First-principles data

At the DFT-r2SCAN level, Na3OsO4(OH)2 in P21/m shows a largest spin moment within a sphere of 0.36 μB.
At the DFT-r2SCAN level, marcasite-type chromium diantimonide shows an elastic constant (C44) of 30.0 GPa, an elastic constant (C55) of 52.6 GPa and an elastic constant (C66) of 62.9 GPa.